optB88-vdW//rev-vdW-DF2 predicts that the reaction CH3OH* → CH3* + OH* on Ir(211) precovered with 1.6 (MeCp) per nm² (lateral cell area: 1.82 nm²) (remark: the same calculation in rev-vdW-DF2 missed its lab check on clean surfaces' barriers; a lower path, on which other bonds change too, may exist; the clean surface's cell may differ in width) has a change in apparent activation energy relative to the clean surface, both measured from the gas phase of 0.14 eV.

rev-vdW-DF2 predicts that Rh(acac)3* → Rh(acac)2* + acac* on O-precovered Rh(211) (5.6 O/nm²) (1.78 nm² cell, acac: acetylacetonate) (remark: this method missed its lab check on clean surfaces' barriers; DFT didn't follow the whole path; the clean surface's value is doubtful; it binds differently on the clean surface) has a change in apparent activation energy relative to the clean surface, both measured from the gas phase of 1.48 eV.

rev-vdW-DF2 gives the reaction Ru(PhEt)(chd)* → Ru(chd)* + PhEt* on Ru(0001) precovered with 7.5 O per nm² (1.59 nm² cell, PhEt: ethylbenzene, chd: 1,3-cyclohexadiene) (remark: this method missed its lab check on clean surfaces' barriers; the clean surface's value is doubtful) a change in apparent activation energy relative to the clean surface, both measured from the gas phase of 0.63 eV.

RPBE//rev-vdW-DF2 gives the decomposition of surface-bound SiHCl3 to surface-bound SiHCl2 and Cl on Si-terminated NbSi2(10-12) bearing an Cl precoverage of 9.1 per nm² (lateral cell area: 1.53 nm²) (remark: the layer has a lower arrangement that the search missed; the surface itself rearranges; counts from the reactant's rearranged layer; the top may be too high, as its layer is in a higher form than the reactant's; the search may have missed a lower arrangement of the layer; may include a further rebuilding of the surface; the clean surface's value is doubtful; it binds differently on the clean surface) a change in apparent activation energy relative to the clean surface, both measured from the gas phase of 3.12 eV.